DFT results

Within DFT (r2SCAN), Te-site Bi (BiTe) in Ag<sub>2</sub>FrKTe<sub>2</sub> (P-3m1) (1 of 8 replaced) is found to have a substitution energy of 2.00 eV.

The (10-10) facet of Ca<sub>3</sub>Ge<sub>2</sub>In<sub>3</sub>Pd (P-62m) (t<sub>film</sub> = 18.9 Å) was studied in DFT (r2SCAN) (remark: doubtful), where its density of electronic states g(E) within roughly 0.2 eV on either side of the Fermi level equals 0.408 states/eV per atom.

Within SevenNet-l3i5 (machine-learned potential), BaNi<sub>4</sub>SrZn<sub>6</sub> (Amm2) is found to have a G<sub>H</sub> of 23.69 GPa, an aggregate Young's modulus Y (VRH) of 64.31 GPa, a highest Gamma-point phonon wavenumber of the calculated cell of 260.3 1/cm, a mixing energy relative to SrNi<sub>2</sub>Zn<sub>3</sub> and BaNi<sub>2</sub>Zn<sub>3</sub> in the Cmcm structure of 1.833 meV per atom, a Voigt-Reuss-Hill Poisson ratio ν<sub>VRH</sub> of 0.357 and a polycrystalline longitudinal sound velocity of 4.019 km/s.

A (110) film of CeC2 (about 10 Å thick, with La for the outermost Ce) was studied in hybrid DFT (HSE06), where its computed VBM–CBM gap equals 0.00 eV.

The (010) facet of AsCa<sub>2</sub>NZn (P2<sub>1</sub>/m) (t<sub>film</sub> = 3.8 Å) was studied in DFT-PBEsol, where its γ<sub>surf</sub> equals 0.91 J m⁻².

CaScCu2Ge2 (P-3m1) was studied in DFT (r2SCAN), where its density of electronic states g(E) within roughly 0.2 eV on either side of the Fermi level equals 0.397 states/eV per atom.

Within DFT (r2SCAN), Cr-site W (WCr) (site 1 of 2) in Ag<sub>2</sub>Cr<sub>2</sub>O<sub>7</sub> (P-1) (1 of 8 replaced) (remark: doubtful: the cells may differ in a second way, such as a distortion that only some of them made, so their differences needn't come from the stated change) is found to have a volumetric strain based on volume per atom of 9.342 %.

The (110) surface of HfNbIn (I4mm) (12.5 Å film) was studied in r2SCAN+D3(BJ), where its density of electronic states g(E) within roughly 0.2 eV on either side of the Fermi level equals 1.291 states/eV per atom.

Al-site Ge (GeAl) (next to 1 As and 3 Sb) in Al<sub>3</sub>AsInSb<sub>3</sub> (Amm2) (1 of 12 replaced) was studied in DFT (r2SCAN) (remark: doubtful), where its substitution energy equals 1.51 eV.

The (111) facet of Al<sub>2</sub>CTi<sub>6</sub> (Fm-3m) (t<sub>film</sub> = 9.4 Å) was studied in BEEF-vdW, where its net spin moment equals 0.20 μ_B/atom.

Within PET-OMat-S (machine-learned potential), the (010) facet of Ag<sub>4</sub>Ba<sub>3</sub>Sn<sub>2</sub> (C2/m) (t<sub>film</sub> = 4.8 Å) is found to have a γ<sub>surf</sub> of 0.48 J m⁻².

A (10-11) film of Si<sub>2</sub>Y (ca. 8 Å thick) was studied in HISS (remark: doubtful), where its density of electronic states g(E) within roughly 0.2 eV on either side of the Fermi level equals 0.259 states/eV per atom.

Within hybrid DFT (HSE06), the neutral H interstitial (H<sub>i</sub>) in ordered BaIn<sub>3.5</sub>Al<sub>0.5</sub> (P-4m2) (supercell size: 40 atoms) is found to have a density of electronic states g(E) within roughly 0.4 eV on either side of the Fermi level of 0.227 states/eV per atom.

Within hybrid DFT (HSE06), the (010) facet of Bi<sub>2</sub>SSe<sub>2</sub> (Pnma) (t<sub>film</sub> = 6.1 Å) is found to have a computed VBM–CBM gap of 2.05 eV.

The (010) surface of Zr2ZnAl (Amm2) (8.4 Å film) was studied in r2SCAN+rVV10+SOC, where its density of electronic states g(E) within roughly 0.2 eV on either side of the Fermi level equals 1.036 states/eV per atom.

Within DFT-PBEsol, Ge substituting for Al in Heusler NbCo2Al (Fm-3m) (1 in 8) is found to have a density of electronic states g(E) within roughly 0.4 eV on either side of the Fermi level of 0.555 states/eV per atom, a total spin moment m<sub>s</sub> of the cell of 16.79 μB and a maximum atom-resolved spin moment of 1.060 μB.

C-site Si (SiC) in CN<sub>2</sub>O<sub>2</sub>Yb<sub>2</sub> (P-3m1) (1 of 4 replaced) was studied in hybrid DFT (HSE06), where its substitution energy equals 1.91 eV.

Within DFT-PBEsol, FePtRh<sub>2</sub> (P4/mmm) is found to have a density of electronic states g(E) within roughly 0.4 eV on either side of the Fermi level of 0.989 states/eV per atom, an electron spin polarization in an energy window around E<sub>F</sub> of 6.60 % and a maximum atom-resolved spin moment of 3.121 μB.

Within DFT-PBEsol, the (100) facet of NbTa<sub>3</sub>V (C2/m) (t<sub>film</sub> = 13.2 Å) is found to have a density of electronic states g(E) within roughly 0.2 eV on either side of the Fermi level of 1.525 states/eV per atom.

CaRb<sub>2</sub>S<sub>4</sub>Zn<sub>2</sub> (C2/m) was studied in PET-OMat-S (machine-learned potential), where its G<sub>H</sub> equals 16.93 GPa, its aggregate Young's modulus Y (VRH) equals 42.42 GPa, its Voigt-Reuss-Hill Poisson ratio ν<sub>VRH</sub> equals 0.253, its polycrystalline longitudinal sound velocity equals 3.903 km/s, its polycrystalline transverse sound velocity equals 2.245 km/s and its Debye temperature Θ<sub>D</sub> from the average sound velocity equals 251.2 K.

Within DFT-PBEsol, MgPtSn (P-62m) is found to have a volume of 18.9 Å³ per atom.

Within DFT (r2SCAN), a (110) film of IrO<sub>4</sub>Ti (~9 Å thick ({100} of the parent tetragonal lattice)) is found to have a density of electronic states g(E) within roughly 0.2 eV on either side of the Fermi level of 0.468 states/eV per atom.

Within hybrid DFT (HSE06), the neutral O interstitial (O<sub>i</sub>) in N<sub>6</sub>TiZr<sub>5</sub> (P-3m1) (36-atom supercell, referenced to the pure elements) (remark: doubtful: it includes the strain energy of another functional's geometry) is found to have a formation energy of -0.55 eV.

Within DFT-PBEsol, a (101) film of Au<sub>4</sub>LaY (~10 Å thick, outermost Au replaced by Ag) is found to have an avg. NN distance r<sub>NN</sub> of 2.945 Å, an out-of-plane distance between the outermost atoms of 8.901 Å and a substituent–host NN distance in the slab of 2.880 Å.

Within MACE-MPA-0 (machine-learned potential), GeRhSc<sub>2</sub>Si (C2/m) is found to have a bulk modulus of 106 GPa.

Within hybrid DFT (HSE06), Y<sub>3</sub>Zn (Cmmm) is found to have a computed VBM–CBM gap of 0.00 eV.

Within optB88-vdW, the neutral H interstitial (H<sub>i</sub>) in Ir<sub>7</sub>Ta (Fm-3m) (supercell size: 32 atoms) is found to have a density of electronic states g(E) within roughly 0.4 eV on either side of the Fermi level of 0.715 states/eV per atom.

The (110) facet of AsRhZr (F-43m) (t<sub>film</sub> = 4.3 Å) was studied in r2SCAN+rVV10, where its IP equals 3.95 eV.

As-site Bi (BiAs) in AsIn<sub>4</sub>PSb<sub>2</sub> (P3m1) (1 of 4 replaced) was studied in r2SCAN+rVV10, where its substitution energy equals 0.76 eV.

A neutral W vacancy (site 2 of 3) in VW3N4 (Pmm2) (32-atom cell, from the pure elements) was studied in AM05 (remark: doubtful: it includes the strain energy of another functional's geometry), where its formation energy equals -1.30 eV.

Within r2SCAN-L, SrAg5 (F-43m) is found to have a density of electronic states g(E) within roughly 0.4 eV on either side of the Fermi level of 0.421 states/eV per atom.

Within HSE03, Ge<sub>2</sub>Sn (Cm) is found to have a density of electronic states g(E) within roughly 0.4 eV on either side of the Fermi level of 0.057 states/eV per atom.